Calculations on the transition state in the aqueous cleavage of the Hf-O bond of Hf(OSiH3)2(OH)-OSiH3 (a cluster model of a silicate of Hf) by water (3 further explicit waters, in pure water, hydrolysis; at this point: Hf-O breaks) with ωB97M-V/SMD//B3LYP-D4 yield a Wiberg bond order (WBO) of the hafnium–oxygen bond to the leaving group of 0.04, a central Hf atomic charge (IAO) of 1.77 e and an IAO atomic charge on the departing O atom of -0.89 e.
With ωB97M-V/SMD//B3LYP-D4, we obtain for the second transition state of Hf-O bond rupture in the wet etching of HfO2 by aqueous HF2⁻ (cluster model Hf(OH)F2-OHf(OH)3) (3 further explicit waters, etchant at 1 mol/L, a path on which the metal first binds the new group; at this point: Hf-F forms and H transfer) a Wiberg bond order (WBO) of the hafnium–oxygen bond to the leaving group of 0.50, a central Hf atomic charge (IAO) of 1.84 e, an IAO atomic charge on the departing O atom of -0.82 e and a Wiberg bond order of the Hf–F bond being formed of 0.10.
With ωB97M-V/SMD//B3LYP-D4, we obtain for the transition state in the aqueous cleavage of the Hf-O bond of Hf(OH)3-OHf(OH)3 (a cluster model of HfO2) by acid hydrolysis with H3O⁺ (4 further explicit waters, etchant at 1 mol/L, hydrolysis; at this point: Hf-O breaks) a Wiberg bond order (WBO) of the hafnium–oxygen bond to the leaving group of 0.08, a central Hf atomic charge (IAO) of 1.81 e and an IAO atomic charge on the departing O atom of -0.81 e.